Calculated properties

| compound | symmetry | system | functional | remark | specific surface energy [J m-2] |
|---|---|---|---|---|---|
| NiAg$_3$ | Pm$\bar{3}$m, no. 221 | (111) face, d$_{slab}$ = 4.5 Å | PET-OMAD-S (machine-learned potential) | - | 1.2 |
| PtNiGeSi | Pmn2$_1$, no. 31 | (100) face, d$_{slab}$ = 3.5 Å | PBEsol | - | 1.4 |
| PtNiAl$_2$ | Pmmm, no. 47 | (110) face, d$_{slab}$ = 4.2 Å | MACE-MPA-0 (machine-learned potential) | - | 1.3 |
| LaPd$_2$In | P6$_3$/mmc, no. 194 | (10$\bar{1}$0) face, d$_{slab}$ = 8.0 Å | r2SCAN | doubtful: it includes the strain energy of another functional's geometry | 1.3 |
| CsI$_3$ (cesium triiodide) | Pnma, no. 62 | (010) face, d$_{slab}$ = 17.0 Å | LDA | doubtful: it includes the strain energy of another functional's geometry | 0.1 |
| LaTh$_3$Zn$_2$ | Fmm2, no. 42 | (110) face, d$_{slab}$ = 7.3 Å | r2SCAN | - | 1.1 |
| rock-salt PbSe | Fm-3m | (001) surface, 9.4 Å film | PBE | - | 0.2 |
| NaGaTe2(101) surface | No. 140 | 13.0 Å film | PET-OMat-S (machine-learned potential) | - | 0.3 |
| WMo | Cmmm, no. 65 | (010) face, d$_{slab}$ = 9.0 Å | PBE | - | 3.1 |
| MoCrSi$_2$ | P2$_1$, no. 4 | (001) face, d$_{slab}$ = 9.4 Å | PBEsol | - | 2.5 |
| InGa3C3 | P-6m2 | (11-20) surface, 5.2 Å film | PET-OMat-S (machine-learned potential) | - | 1.3 |
| B1 manganese(II) oxide | - | (110) face, d$_{slab}$ = 6.3 Å | PBE | not the ground state | 1.1 |